Calculated properties

At the r2SCAN ΔSCF level, the O atom (of those within 4 Å) whose 1s level changes most at interstitial H (charge -1) in InGaZnO4 in the amorphous phase (remark: not checked against measurements; a learned potential made the glass; without the cell's charged background, about 0.2 eV higher per unit of positive charge; some sites aren't minima in HSE06; some sites include a lasting rearrangement of the glass; most sites probably have a lower form) shows an average O 1s chemical shift from the mean oxygen binding energy in the defect-free film (66 sites) of -0.31 eV, a lowest O 1s core-level shift among 66 sites, relative to the mean O 1s binding energy of the defect-free film of -1.22 eV, a highest O 1s core-level shift among 66 sites, relative to the mean O 1s binding energy of the defect-free film of 0.81 eV and a chemical shift of the O 1s binding energy with respect to its average in the defect-free film, averaged over the 4 O atoms bound to 2 Ga and 1 Zn of -0.33 eV. According to r2SCAN+rVV10, an isolated CO molecule on defect-free, free-standing hexagonal bilayer SiO2 (at the TS for diffusion through the layer) has a Δr_O, mean in-plane displacement of the nearest O atoms away from the guest of 0.06 Å and a Δr_Si, mean in-plane displacement of the nearest Si atoms away from the guest of 0.03 Å. According to ωB97M-V//r2SCAN+rVV10, the ligand transfer F* + HCOOH → HCOO* + HF, which hands HCOO to a top Hf atom (originally bonded to 6 F) on HfF4(100) (1.52 nm² cell) (remark: not checked against measurements; the product has a lower form) has an overall reaction energy, separated reactants to separated products of -0.03 eV and a desorption energy (E_des) of the gas-phase product of 1.12 eV. At the r2SCAN+rVV10 level, an I atom (bonded to Ti; one of 4 alike) of intact adsorbed TiI4 on dimerized Si(100) (2×1) fully covered by OH/H pairs, one per dimer, with the OH groups in line along one side of the row (adsorption density 0.85 nm⁻²) (remark: the surface is metastable, as it has a lower form) shows a d_I-Ti of 2.62 Å and a height relative to the topmost heavy atom of the surface before adsorption of 2.9 Å. According to PW6B95-D3(BJ)//ωB97X-D3(BJ), the gas-phase ligand exchange Ti(N(CH3)2)2Cl2 + SiH2Cl2 → Ti(N(CH3)2)Cl3 + SiH2ClN(CH3)2 (remark: not checked against measurements; a lower saddle may exist) has an enthalpy of the singlet transition state for step 2 of 2 relative to the separated reactants at 298 K of 5.9 kJ mol⁻¹. At the ωB97X-D3(BJ) level, the transition state of the gas-phase abstraction Rh(MeCp)(chd) + O → Rh(cyclo[C(CH2)CHCHCHCH])(chd) + OH (triplet path; chd: 1,3-cyclohexadiene) shows a C-H distance (breaking bond) of 1.36 Å, a Mayer bond order of the breaking C–H bond of 0.54, a forming O–H bond length of 1.22 Å and a Mayer bond order (MBO) of the O–H bond being formed of 0.48. According to hybrid DFT (HSE06), a complex of a Lu atom occupying a Hf lattice site and a Sn atom occupying a Hf lattice site in monoclinic hafnium dioxide (space group P21/c) (minimum-energy configuration at every charge state) (remark: the supercell may bias an open shell's anisotropy; not checked against measurements) has a strain derivative of the defect formation energy, dE_f/dε, for biaxial tension in the (001) plane, q = +1, EF at the VBM of -60 meV/% and a formation energy strain slope, uniaxial tension ∥ [100], q = +1, EF − E_VBM = 0 of -14 meV/%. According to LAK on r2SCAN geometries, an O atom (bonded to 2 Ga and 1 Zn; 2.79 Å from the defect) at interstitial H (charge -1; as a hydroxyl; nearest metals Ga at 2.5 Å, Ga at 2.5 Å, Ga at 2.6 Å, Ga at 3.0 Å and Ga at 3.1 Å) in amorphous Ga-Zn oxide (Ga:Zn = 2:1) (remark: such values missed their lab check; a learned potential made the glass; metals trap two of the electrons; includes a lasting rearrangement of the glass) has a ¹⁷O quadrupole coupling constant (C_Q) of 5.17 MHz.